Co (cobalt metal) in P6_3/mmc, point defect H_i, ferromagnetic, p(H2) = 1 bar, assuming no compound formation by RPBE -> log10 of the hydrogen solubility (atoms per host atom) at 100 °C -6.2, log10 of the hydrogen solubility (atoms per host atom) at 400 °C -4.9, log10 of the hydrogen solubility (atoms per host atom) at 800 °C -4.3
wz-GaN with a cation-site La concentration of 16.7%, (0001) film, εxx = εyy = +3%, single SQS cell (Ga40La8N48), single ferroelectric domain by DFT (LDA) (remark: the same calculation in r2SCAN+rVV10 missed its lab check) -> piezoelectric charge constant d33,f of a clamped film, perpendicular to the film plane 5.31 pm/V
the aqueous equilibrium [Co(OH)3(H2O)2]⁻ ⇌ [Co(OH)4]²⁻ + H2O + H⁺ by r²SCAN-D4/SMD//B3LYP-D4 with 12 explicit outer waters (remark: the same calculation in ωB97M-V/SMD missed its lab check; the method's mean absolute error on like measurements is 2.6 log units) -> ionisation constant pKa at 25 °C 10.8
Al2O3 on As-terminated In0.5Ga0.5As(001), Ga atom (bonded to 4 As at 2.48 to 2.50 Å; 8.4 Å into the In0.5Ga0.5As from the interface) in a stack by HSE06 ΔSCF (remark: atoms' shifts narrowly missed their lab check; one small model of the interface; the alloy is an ordered stand-in) -> Ga 2p CLS vs. mean BE inside In0.5Ga0.5As 0.01 eV